PhSH adsorbed on bare Ru(0001), intact molecule, surface coverage 0.99 nm^-2 by r2SCAN+rVV10 (remark: at best metastable, as a reacted form is lower in r2SCAN+rVV10) -> shortest bond from adsorbate C to surface Ru 2.12 Å, shortest bond from adsorbate S to surface Ru 2.35 Å, largest change in C-C bond length on adsorption 0.057 Å, maximum adsorption-induced S–H bond length change 0.038 Å, maximum adsorption-induced S–C bond length change 0.027 Å